Computed values

gas-phase oxidative addition of SiH2Cl2 to Rh(acac) to give Rh(SiH2Cl)(acac)Cl, acac: acetylacetonate | ωB97M-V//ωB97X-D3(BJ) (remark: this method missed its lab check on transition metals' reaction enthalpies; a ground state's spin is unsure) | enthalpy change of the reaction at 298 K -139.6 kJ mol⁻¹ | ΔGr at 1 bar and 100 °C -68.6 kJ mol⁻¹ | ΔGr at 1 bar and 200 °C -49.0 kJ mol⁻¹ | ΔGr at 1 bar and 300 °C -29.5 kJ mol⁻¹ | ΔGr at 1 bar and 400 °C -10.1 kJ mol⁻¹
bare Rh(111) surface, O atom (bonded to Ru) of intact adsorbed RuO4, adsorbed at an areal density of 1.01/nm² | r²SCAN ΔSCF on r²SCAN+rVV10 geometries (remark: not checked against measurements; partly dissociated, with a bond stretched by over 18%; at best metastable, as a reacted form is lower) | O 1s core-electron binding energy shift (ΔCEBE) relative to O bound to Ru in an isolated RuO4 molecule once the adsorbate-free substrate's work function is added -4.69 eV | O 1s initial-state shift vs. Ru-bound O in RuO4(g), adsorbate-free surface work function added -0.94 eV | final-state component ΔE_final of the O 1s shift from O bonded to Ru in RuO4 gas, after addition of the work function of the surface without adsorbate -3.75 eV
interstitial H in a non-crystalline In-Ga-Zn mixed oxide (In:Ga:Zn = 4:2:3 by moles of metal), average over samples, Fermi energy at the conduction band bottom, with respect to ½H2 | HISS (remark: a learned potential made the glass; the activation energy is too high, to judge by measurements) | combined formation (lowest) and long-range migration energy, E_f + Eb, in the +1 charge state 0.55 eV
amorphous SiO2 with 4.1 OH per nm², reaction [C4H10O2Si]H* + Ru(EtCp)2 → [C4H10O2Si]Ru(EtCp)* + EtCpH (Ru(EtCp)2 = bis(ethylcyclopentadienyl)ruthenium) at a full inhibitor layer of butyltrihydroxysilane (bound by Si(nBu)(OH)3 + H* → SiC4H11O2* + H2O; 2.8 per nm²), less one molecule per cell,, 1.45 nm² cell | rev-vdW-DF2//r²SCAN+rVV10 (remark: not checked against measurements; one patch of a glass that a learned potential made; the separated products may be too high; the slab has a lower form) | E(separated products) − E(separated reactants) 1.84 eV
amorphous In-Ga oxide (In:Ga = 1:5), In atom (bonded to 6 O; 3.26 Å from the defect) at interstitial H (charge -1; as H on metal; nearest metals Ga at 1.7 Å, Ga at 1.8 Å, Ga at 2.3 Å, Ga at 2.8 Å and In at 3.3 Å) | r²SCAN (remark: such values missed their lab check, which had only other elements; a learned potential made the glass; usually not the lowest form at this charge) | ¹¹⁵In quadrupolar coupling constant C_Q -243 MHz | electric field gradient asymmetry parameter 0.23
monoclinic InGaZnO4 in No. 10, vacancy–vacancy complex (V(O)–V(O)), Ga and Zn ordered in rows, charge 0, on the O site with 2 Ga at 1.88 to 2.15 Å and 2 Zn at 1.97 Å, atom: Ga with 3 O at 1.90 to 1.95 Å, 1.6 Å from the defect | r²SCAN (remark: the vacancy's electrons may be shared out unevenly) | QTAIM atomic charge of Ga in the ground state 1.10 e | defect-induced change in the Bader charge on gallium -0.83 e
cubic Al in No. 225, Cu-H pair (Cu on Al's site and interstitial H), periodic simulation cell of 108 sites | r²SCAN (remark: not checked against measurements) | E_bind for the most energetically favourable geometry found (positive if bound) 0.070 eV
gas-phase dissociative ionization e⁻ + Al(MeCp) → Al + MeCp⁺ + 2 e⁻ | PBE0-D3(BJ)//ωB97X-D3(BJ) (remark: not checked against measurements; a ground state's spin is unsure) | minimum energy thermochemically required for the reaction at 0 K 11.78 eV
the aqueous equilibrium [FeF2(H2O)4]⁺ + F⁻ ⇌ [FeF3(H2O)3] + H2O | LC-ωPBE-D3(BJ)/SMD//B3LYP-D4 with no outer waters (remark: the same calculation in ωB97M-V/SMD missed its lab check; the method's mean absolute error on like measurements is 8.8 log units) | log K for binding at 25 °C 17.4
non-crystalline In–Ga–Zn oxide with [In]:[Ga]:[Zn] = 1:2:1, O atom (bonded to 3 Ga at 1.84 to 2.02 Å), pristine, quenched model 1 | r²SCAN (remark: such values missed their lab check; a learned potential made the glass; the sign means little, as η is near 1) | C_Q(¹⁷O) 3.39 MHz | electric field gradient asymmetry parameter 0.94
surface reaction Al(CH3)3(a) → Al(CH3)2(a) + CH3(a) on Al-terminated θ-CuAl2(001) with a pre-existing CH3 adlayer of density 4.1 nm⁻², A = 1.46 nm² | r²SCAN+rVV10//rev-vdW-DF2 (remark: the same calculation in rev-vdW-DF2 missed its lab check on clean surfaces' barriers; the surface itself rearranges; the saddle has no imaginary mode on a rigid slab) | activation energy (Ea) relative to the adsorbed reactant state 0.09 eV
solid Al(C11H13N2O)(Me)2 (C11H13N2O has SMILES CC([O-])=CC(C)=NCc1ccccn1), molecular crystal, space group Pnma, 4 formula units per primitive cell | r²SCAN+rVV10//rev-vdW-DF2 (remark: the same calculation in rev-vdW-DF2 missed its lab check on differences between like compounds) | electronic sublimation energy (no vibrational corrections) 123.8 kJ mol⁻¹ | estimated sublimation enthalpy ΔH_sub at 298 K (static ΔE_sub − 2RT) 118.9 kJ mol⁻¹
amorphous Al2O3 with 7.2 F per nm², reaction Al(C2H5)* + 2 F* → Al vacancy + AlF2(C2H5)(g) at a top Al atom (originally bonded to 2 O and 2 F), 1.11 nm² cell | r²SCAN+rVV10 (remark: not checked against measurements; one patch of a glass that a learned potential made; the surface is metastable, as it has a lower form) | energy required for desorption of the etch product 3.22 eV
Cu2O(100) with 5.6 bridging OH per nm² (a model of copper's native oxide), carrying the product of O-H* + Ru(PhEt)(Et-chd) → O-Ru(PhEt)(Et-chd·H)*, reaction Ru(PhEt)(Et-chd·H)* + H2 → RuH(PhEt)* + Et-chd·H2, supercell area of 1.43 nm² | rev-vdW-DF2//r²SCAN+rVV10 (remark: not checked against measurements; the gaseous product is hardly bound there; the path was followed in a higher electronic state) | reaction energy with the products still adsorbed, referenced to the separated reactants 0.23 eV
gas-phase dissociative ionization e⁻ + SeHEt → SeH⁺ + C2H5 + 2 e⁻ | CCSD(T)//ωB97X-D3(BJ) (remark: not checked against measurements) | minimum energy thermochemically required for the reaction at 0 K 12.36 eV
the aqueous reaction CH3C(O)OOH + GeH(GeH3)(SiH3)2 → CH3COOH + GeH(GeH3)(SiH3)(OSiH3), undissociated molecules at 1 mol/L in pure water, no explicit solvent | DLPNO-CCSD(T)/CBS//B3LYP-D4 plus ωB97M-V/SMD solvation (remark: checked against only a few measurements) | ΔG at 25 °C -418.6 kJ mol⁻¹
pristine Pt(111), full inhibitor layer of aniline (bound by aniline → aniline*), surface cell area 1.67 nm², 1.8 molecules nm⁻² | r²SCAN+rVV10 | maximum pinhole diameter after loss of the most weakly bound molecule 7.7 Å | surface coverage θ from the molecules' van der Waals radii 0.71 | diameter of the largest gap in the layer 2.5 Å | mean h_top of the molecules, measured from the surface 2.9 Å
amorphous In-Ga-Zn oxide (In:Ga:Zn = 3:1:1), O atom (bonded to 2 In and 1 Zn; 2.76 Å from the defect) at an O vacancy (charge 0; the missing O was bonded to 2 In and 2 Zn; nearest metals In at 1.8 Å, Zn at 2.0 Å, Zn at 2.1 Å, In at 2.4 Å and Zn at 3.2 Å) | HSE06 on r²SCAN geometries (remark: such values missed their lab check; a learned potential made the glass) | C_Q(¹⁷O) -3.19 MHz
gas-phase dissociation NiPr⁺ (rearranged) → iPr + N⁺, parent molecule: isopropylnitrene | ωB97M-V//ωB97X-D3(BJ) (remark: not checked against measurements) | energy of dissociation at 0 K 11.28 eV
pristine Ru(0001) against a methylated amorphous SiO2 model of SiOCH bearing 2.8 Si-CH3 and 1.4 OH groups per nm², initial uptake of (benzene)(1,3-cyclohexadiene)ruthenium after the inhibitor acetylacetone (enol) (100 Pa; a layer with a one-molecule gap in each cell wherever it stays), precursor pressure of 10 Pa | transition-state theory on rev-vdW-DF2//r²SCAN+rVV10 (no better than guessing on published processes) (remark: this method missed its lab check on sticking probabilities; first steps on ideal surfaces, not a film's selectivity; one patch of a glass that a learned potential made; the limits are for a further step that takes 1 s or no time; the slab may have a lower form; this approach missed its lab check on selectivity; uptake on Ru(0001) is rough; uptake on SiOCH may be too low) | minimum log10 ratio of the uptake rate on Ru(0001) to that on SiOCH at 150 °C 6.7 | minimum log10 ratio of the uptake rate on Ru(0001) to that on SiOCH at 250 °C 3.8 | minimum log10 ratio of the uptake rate on Ru(0001) to that on SiOCH at 350 °C 3.4 | upper limit of log10(R_Ru(0001)/R_SiOCH) for uptake at 150 °C 14.4 | upper limit of log10(R_Ru(0001)/R_SiOCH) for uptake at 250 °C 15.4 | upper limit of log10(R_Ru(0001)/R_SiOCH) for uptake at 350 °C 16.1
zinc-blende GaAs in F-43m, N on As's site next to a vacancy of As, charge 0, spin 1/2, about C1 symmetry, nucleus: N with 4 Ga at 2.04 to 2.07 Å, part of the defect, 2.07 Å from the atom with the most spin | DD-PBE0 on HSE06 geometries (remark: this charge is never the stable one) | ¹⁴N Fermi contact hyperfine constant 36.1 MHz | dipolar hyperfine coupling T of ¹⁴N (A∥ = A_iso + 2T) 3.03 MHz | ¹⁴N quadrupole coupling constant e²qQ/h -0.49 MHz | spin density integrated over the atom's Voronoi cell 0.075 electrons
Si substituting for Sc at the coincidence interface of Al3Sc(111) with two sheets of graphene, most stable site, one solute atom per 0.87 nm², matched at 3:16 surface cells, rotated by 30°, graphene strained by 1.8% and 1.8% | r²SCAN+rVV10 (remark: an idealized interface, with no sites tried inside the graphene) | solute-to-nearest-Al distance for the Si solute 2.34 Å | solute-to-nearest-C distance for the Si solute 3.04 Å | solute-to-nearest-Sc distance for the Si solute 3.12 Å | Si solute Voronoi volume 19.2 Å3
gas-phase dissociative ionization e⁻ + SiCl2(SMe2) → SiCl2⁺ + Me2S + 2 e⁻ | B2GP-PLYP-D3(BJ)//ωB97X-D3(BJ) (remark: not checked against measurements) | minimum energy thermochemically required for the reaction at 0 K 10.29 eV
gaseous Ga(NCO), name: (isocyanato)gallium | CCSD(T)//ωB97X-D3(BJ) (remark: not checked against measurements) | IE_v 10.46 eV | first adiabatic ionization energy 9.87 eV | vertical electron affinity 0.23 eV | EA_adiab 0.35 eV | vertical detachment energy (VDE) of the anion 0.46 eV